bilayer MoSi2N4 in the parallel AbBcBbA BcCaCcB configuration, notation starts at the bottom, capitals mark anions, subject to a perpendicular field D/ε0, positive when directed upward, structure kept fixed by rev-vdW-DF2 (remark: not checked against measurements) => αzz/ε_0 (out-of-plane electronic polarizability per area, from the slope of potential step vs. field) 15.67 Å
an α-In2Se3-type monolayer of In2Se3 in its polar form, the polar form is taken with its fourfold metal below and sixfold above, in an applied vertical field D/ε0, positive upward, atoms held fixed by r2SCAN+rVV10 (remark: not checked against measurements) => αzz/ε_0 (out-of-plane electronic polarizability per area, from the slope of potential step vs. field) 8.38 Å
R-stacked MoSe2(top)/WSe2(bottom) bilayer in the AbA BcB registry, registry given from bottom to top, anions as capital letters, strained to the same lattice parameter, out-of-plane external E-field D/ε0, upward taken as positive, nuclei clamped by rev-vdW-DF2 (remark: not checked against measurements) => αzz/ε_0 (out-of-plane electronic polarizability per area, from the slope of potential step vs. field) 11.36 Å
H-type MoS2/WS2 heterobilayer with AbA/BaB stacking (bottom/top), registry given from bottom to top, anions as capital letters, strained to the same lattice parameter, out-of-plane external E-field D/ε0, upward taken as positive, nuclei clamped by LDA (remark: not checked against measurements) => αzz/ε_0 (out-of-plane electronic polarizability per area, from the slope of potential step vs. field) 10.34 Å
a 3-layer stack of MoS2 in AbA BcB AbA stacking, sites lettered from the bottom, anions in capitals, in an applied vertical field D/ε0, positive upward, atoms held fixed by LDA (remark: not checked against measurements) => αzz/ε_0 (out-of-plane electronic polarizability per area, from the slope of potential step vs. field) 15.60 Å
bilayer 3R-WSe2 with stacking sequence AbA-BcB from bottom to top, notation starts at the bottom, capitals mark anions, subject to a perpendicular field D/ε0, positive when directed upward, structure kept fixed by rev-vdW-DF2 (remark: not checked against measurements) => αzz/ε_0 (out-of-plane electronic polarizability per area, from the slope of potential step vs. field) 11.33 Å
AbA BcB-stacked Janus bilayer MoSSe (S-Mo-Se/Se-Mo-S), notation starts at the bottom, capitals mark anions, subject to a perpendicular field D/ε0, positive when directed upward, structure kept fixed by HSE06 on r2SCAN+rVV10 geometries (remark: not checked against measurements) => αzz/ε_0 (out-of-plane electronic polarizability per area, from the slope of potential step vs. field) 10.58 Å
3-layer stack of H-MoTe2 in AbA BcB CaC stacking, notation starts at the bottom, capitals mark anions, subject to a perpendicular field D/ε0, positive when directed upward, structure kept fixed by LDA (remark: not checked against measurements) => αzz/ε_0 (out-of-plane electronic polarizability per area, from the slope of potential step vs. field) 18.99 Å